Within DFT-r2SCAN, Co on Rh's site in RhSi (Pnma) is found to have a Co Bader charge of -0.14 e, a local magnetic moment on Co of 0.89 μB, a relaxation volume ΔV_rel of -3.3 Å3, a shortest cobalt-silicon distance of 2.36 Å and a shortest cobalt-rhodium distance of 2.79 Å.
Within r²SCAN on r²SCAN+rVV10 geometries, a Co atom (in C3CoNO4; bonded to N, 2 C and O, and to Ir of the surface) of reacted Co(CO)3(NO) (split into C2CoNO3 (on Ir) and CO (on Ir and O)) on Ir(111), with a quarter layer of O in fcc hollows (2×2) (coverage 0.98 per nm²) (remark: other products may be lower) is found to have a net Bader charge of the cobalt atom in the ground state of 0.83 e, a Q_Bader of Co (final state, incl. core-hole charge) of 0.64 e and a gain in QTAIM electron population of the adsorbate due to the core hole (exaggerates the charge transfer) of 0.95.
Within DFT-r2SCAN, an extra Co atom in ordinary-density amorphous SiO2 built by bond switching (charge state 0, averaged over the lowest-energy site in each cell) (remark: the glass is a bond-switching model) is found to have a net Bader charge of Co of 0.43 e and a total magnetization of 1 μB.
A surface Co atom (bonded to 9 Co, and to Si and Br of the adsorbate; 0.2 Å above the adsorbate-free surface's top heavy atom) beside reacted SiBr4 (split into BrSi (on Co) and 3 × Br (on Co)) on bare Co(0001) surface (adsorbed at a surface density of 1.19 × 10¹⁴ per cm²) was studied in r²SCAN on r²SCAN+rVV10 geometries (remark: other products may be lower), where its net Bader charge of the cobalt atom in the ground state equals 0.12 e, its Q_Bader of Co (final state, incl. core-hole charge) equals 0.00 e, its spin magnetic moment localised on the cobalt site in the ground state (GS) equals 1.81 μB and its Co local magnetic moment (spin part, with core hole) equals 0.42 μB.
an added Co atom in a-Zn2SiO4 (q = +2, mean over supercells) was studied in DFT-r2SCAN (remark: a learned potential made the glass), where its q_Bader(Co) at the migration saddle equals 1.29 e, its M_tot at the migration TS equals 3 μB, its NN distance of Co (migration transition state, TS) equals 1.93 Å and its elastic strain energy of the glass network at the migration transition state equals 3.01 eV.
Within DFT-r2SCAN, brittle cleavage along a (0001) sheet of Co solutes occupying Ru lattice sites in Ru (P63/mmc, no. 194) (1 Co per 3 primitive in-plane unit cells (planar density 5.26 × 10¹⁴ cm⁻²), electrically neutral cell, cleaved between layers initially 2.13 Å apart, Co on the relaxed fracture surface) is found to have a Co Bader charge of 0.18 e, a shortest cobalt-ruthenium distance of 2.567 Å, a z(Co) − z(topmost host atom) of 0.00 Å and a local magnetic moment on Co of 1.98 μB.
an added Co atom in a-HfAl2O5 (q = +2, mean over supercells) was studied in DFT-r2SCAN (remark: a learned potential made the glass), where its Bader charge of Co in the initial state of the migration equals 1.31 e, its initial-state total magnetic moment for migration equals 3 μB, its nearest-neighbor distance of Co in the initial state of migration equals 1.92 Å and its glass strain energy at the initial minimum of the migration path equals 2.23 eV.